Computed values

Compound, Space group, System, Method, Remark, Result
diamond cubic Si, Fd-3m, "Co on Si's site, charge +1", PBEsol (partly with r2SCAN force constants) + T-matrix, "not checked against measurements; from a small supercell, whose images affect the defect strongly; sensitive to a small gap between the defect's levels", resonant frequency of phonon–defect scattering 2.8 THz
the aqueous reaction HF + Si(OH)3(AsH2) → SiF(OH)3 + AsH3, -, "undissociated molecules at 1 mol/L in pure water, no explicit solvent", PBE0-D3(BJ)/SMD//B3LYP-D4, checked against only a few measurements; the continuum hydrates HF too weakly, free-energy change ΔG from reactants to products at 25 °C -111.3 kJ mol⁻¹
"amorphous multicomponent oxide with In, Ga and Zn cations in a mole ratio of 4:1:1", -, "O atom (neighbours Ga at 1.91 Å (which has 5 O), Ga at 2.05 Å (4 O), In at 2.10 Å (5 O), In at 2.24 Å (6 O); 2.73 Å from the defect) at an O vacancy holding one H (charge 0; as H on metal; the missing O was bonded to 3 In and 1 Zn; nearest metals In at 1.9 Å, Ga at 1.9 Å, In at 2.5 Å, In at 3.0 Å and Zn at 3.0 Å)", LAK on r2SCAN geometries, a learned potential made the glass; the structure isn't a minimum in HSE06; it may ionize in a larger cell; this form is never the stable one in HSE06, atomic s spin population ρ_s in the PAW sphere 0.004 electrons; on-site p spin magnetisation within the PAW radius 0.038 electrons
glassy InGaZnO4, -, "O atom (bonded to 1 In and 3 Zn; 3.00 Å from the defect) at interstitial H (charge -1; as a hydroxyl; nearest metals Ga at 2.7 Å, In at 2.8 Å, In at 2.8 Å, Zn at 2.9 Å and In at 2.9 Å)", r²SCAN, "such values missed their lab check; a learned potential made the glass; it may ionize in a larger cell; metals trap two of the electrons, and in HSE06 such forms are almost never as stable as charge +1", ¹⁷O C_Q 1.26 MHz; EFG asymmetry parameter η 0.63
"La,Ge-codoped m-HfO2 (P21/c), 12.5% La and 6.25% Ge per cation site, compensating V_O on 3.12% of O sites", -, "fully relaxed, single Hf26La4Ge2O62 SQS", r2SCAN+rVV10, not checked against measurements; the monoclinic phase is strongly distorted, B_H 171 GPa; VRH shear modulus 81 GPa
CHFI → CHI + F (gas phase), -, -, PBE0-D3(BJ)//ωB97X-D3(BJ), not checked against measurements; a ground state's spin is unsure, ΔE_diss(0 K) 5.02 eV
formation of [Sn(NH3)4]²⁺ from [Sn(NH3)3(H2O)2]²⁺ and NH3 with release of 2 H2O in aqueous solution, -, -, ωB97M-V/SMD//B3LYP-D4 with no outer waters, this method missed its lab check; the method's mean absolute error on like measurements is 8.1 log units, log10 K_assoc at T = 25 °C 2.7; Δ_rG° at 25 °C -15.2 kJ mol⁻¹
"NiAl(110) slab, initially bare, with F surface coverage of 4.3 atoms per square nanometre", -, "removal of one surface atom as Ni(g), 0.92 nm² surface cell", rev-vdW-DF2//r2SCAN+rVV10, "not checked against measurements; a rebuilt layer, which a real surface needn't reach; an upper bound", "energy required for removal at the least strongly held site found, any ligands being taken from the surface 5.19 eV"
"a 6-atom Ni cluster on hydroxylated α-Al2O3(0001), with 15.3 bridging OH per nm²", -, "lowest form found, unreacted with the surface", HSE06+D3(BJ)//r2SCAN+rVV10, the same calculation in r2SCAN+rVV10 missed its lab check; the flat form isn't level, cluster binding energy per atom vs. separated adatoms on the surface (positive = bound) 1.24 eV; average energy per atom needed to remove all atoms of the cluster from the surface to vacuum as free atoms 2.26 eV; binding energy relative to separate adsorbed clusters of 4 and 2 atoms (positive if bound) 2.62 eV
gaseous MoBr⁻, -, "septet, anion of: molybdenum monobromide", ωB97X-D3(BJ), -, d(Mo–Br) 2.634 Å
elementary step Mo(CO)2* → Mo(CO)* + CO* over the Si termination of hexagonal MoSi2(10-11), -, -, RPBE//rev-vdW-DF2, "the surface itself rearranges; only an estimate, as no saddle converged", barrier height from the adsorbed reactant to the transition state 0.57 eV
a-GaZnO (Ga:Zn = 2:1), -, "Zn atom (bonded to 5 O at 1.88 to 2.29 Å), pristine, quenched model 1", LAK on r2SCAN geometries, such values missed their lab check; a learned potential made the glass, zinc-67 quadrupolar coupling C_Q -33.1 MHz
rutile MgF2, P42/mnm, Zn on Mg's site, r²SCAN, -, Bader charge of the Zn atom in charge state 0 1.53 e; Bader charge of the Zn atom in charge state -2 0.22 e
bare Ru(0001) surface, -, "(1,3-cyclohexadiene)(p-cymene)ruthenium adsorbed on a full inhibitor layer of butanethiol (bound by BuSH → C4H9S* + ½ H2; 5.7 per nm²), 1.57 nm² supercell", rev-vdW-DF2//r2SCAN+rVV10, not checked against measurements, "adsorption energy for molecular (undissociated) adsorption, negative if favorable -0.59 eV"
O vacancy in the vicinity of the a-In3GaZn2O8/a-HfO2 interface, -, "a-HfO2 side, 4.3 Å from interface 2, site with 3 Hf nearest neighbors", HSE, one site in one model; one charge is only metastable; a lower structure may be missing; this method missed its lab check, "ε(+2/0) − E_VBM, a-In3GaZn2O8 4.38 eV; (+2/0) charge transition level below the CBM of amorphous In3GaZn2O8 -2.12 eV; ε(+2/0) − E_VBM, a-HfO2 4.30 eV; (+2/0) charge transition level below the CBM of amorphous HfO2 1.25 eV"
the gas-phase dissociative electron attachment e⁻ + MnH(CO)5 → Mn(CO)5⁻ + H, -, -, B2GP-PLYP-D3(BJ)//ωB97X-D3(BJ), not checked against measurements; the double hybrid and the other functionals disagree, "E_th (thermochemical, 0 K) -1.13 eV"